DFT results

We ran LAK ΔSCF on r2SCAN geometries on InGaZnO4 (amorphous, low density, 4.75 g/cm³) (defect-free, quenched sample 7) (remark: such values missed their lab check; a learned potential made the glass) and found that its change in the mean binding-energy difference O 1s less In 3d (relative to crystalline In2O3) is 0.21 eV, its change in the mean binding-energy difference O 1s less Ga 2p (relative to crystalline β-Ga2O3) is -0.18 eV and its change in the mean binding-energy difference O 1s less Zn 2p (relative to crystalline ZnO) is -0.37 eV.
When am-In2O3 (defect-free, quenched sample 1) is calculated with HSE06 ΔSCF on r2SCAN geometries (remark: such values missed their lab check; a learned potential made the glass), the change in the mean binding-energy difference O 1s less In 3d (relative to crystalline In2O3) is -0.13 eV.